Calculated properties

Within GLLB-SC, Sr3CdF8 (Pm-3m, No. 221) is found to have a directionally averaged hole effective mass (harmonic mean) of 3.751 mₑ.
CdHgTe2 (P3m1, No. 156) ((0001) biaxial strain, ε∥ = +1.5%, ε⊥ = 0) was studied in hybrid DFT (HSE06), where its calculated E_gap equals 0.27 eV.
Within DFT (PBEsol), RuIn2 (Fddd) is found to have an incompressibility of 133 GPa.
magnesium sulphate (MgSO4) (Cmcm, No. 63) ((001) plane strained biaxially by -1%) was studied in rev-vdW-DF2 (remark: doubtful), where its directionally averaged hole effective mass (harmonic mean) equals 1.980 mₑ.
BaPbZr2O6 (Amm2, No. 38) (under an applied pressure of 6 GPa) was studied in DFT (PBEsol) (remark: doubtful), where its directionally averaged hole effective mass (harmonic mean) equals 1.585 mₑ.
Within PET-OMat-S (machine-learned potential), In2GaP3 (P3m1, No. 156) (in the In2GaAs3 lattice) is found to have a stiffness matrix element C44 of 28.56 GPa, a Voigt-Reuss-Hill Poisson ratio ν_VRH of 0.141, a vL (polycrystal) of 4.348 km s⁻¹, a transverse acoustic velocity vT in polycrystalline form of 2.810 km s⁻¹ and an elastic Debye temperature θD of 303.3 K.
Si7C4Ge3 (Cm, No. 8) was studied in vdW-DF-cx (remark: doubtful: it includes the strain energy of another functional's geometry), where its ΔEf equals 0.17 eV atom⁻¹.
Within DFT (PBEsol), MnAu2Al (Fm-3m) is found to have a density of states N(E) averaged over approximately EF ± 0.2 eV of 0.390 states/eV per atom, a ⟨vF⟩ of 8.012 10⁵ m/s, a spin polarization around the Fermi energy of -24.19 % and a maximum spin magnetic moment on a single atom of 3.605 μB.